Crystal; Symmetry; System; Theory; Result
orthorhombic Mg3Hg12RuS16; Fmm2; -; r2SCAN+rVV10; bulk modulus 55 GPa
cubic ordered Ga0.25Al0.75Sb; P-43m; Be_Ga; the study of a defect (r2SCAN+rVV10, against HSE06's band edges); defect's formation energy in mid-gap, under the growth that favours it 0.18 eV
orthorhombic K2SbF5; Cmcm; (010) face; r²SCAN; surface energy 0.08 J/m2
tetragonal Hf4MoN4; I4/m; -; r2SCAN+rVV10; "shear modulus 159 GPa; Young's modulus 397 GPa"
rhombohedral ZnMnTi2O6; R3; ion: Li, by: interstitial, directions: 1; a search for hops corrected in HSE06 (with a learned potential, which alone relaxed some or all structures); migration barrier for interstitial Li along the easiest path, by HSE06 1.415 eV
triclinic Cs24Cr7MoO28; P1; -; r2SCAN+U; "largest atomic moment 1.47 μB; magnetisation 0.00 T; lead of parallel spins over the best other order -37 meV per magnetic atom"
Sc2Ir3Al; P-3m1; (10-10) surface; r²SCAN; surface energy 2.33 J/m2
Zr5Ge2Sb2; Cmce; (100) surface; r2SCAN+rVV10; surface energy 1.08 J/m2
monoclinic Pb7MgGa16Te16Se16; C2; -; HSEsol; volume 28.5 Å³/atom
monoclinic HfIr; P2_1/m; (001) face; r²SCAN; work function 4.14 eV
tetragonal ordered CdTe0.8S0.2; I-4; -; r2SCAN+rVV10; "shear modulus 14 GPa; Young's modulus 38 GPa"
Sc3Rh3SiP2; P-62m; -; r²SCAN; "elongation of the equilibrium shape 1; flatness of the equilibrium shape 1.02; share of the equilibrium shape on its main form of face 67 %; mean surface energy of the equilibrium shape 1.621 J/m²; formation energy of a 5 nm particle -1.194 eV per atom; sphericity of the equilibrium shape 0.94"
hexagonal LaRh6GaGe3; P-6m2; -; r²SCAN; "root-mean-square Fermi velocity 3.65 10⁵ m/s; plasma frequency along a 2.66 eV; plasma frequency along b 2.66 eV; plasma frequency along c 3.48 eV"
hexagonal Rh7B3; P6_3mc; -; revTPSS; magnetic moment 0.00 μB/atom
half-Heusler ZrCoBi; -; (110) face, spin polarization neglected; r²SCAN; surface energy 1.58 J/m2
SrPt2As2; P21/c; (101) surface; r2SCAN+rVV10; surface energy 0.93 J/m2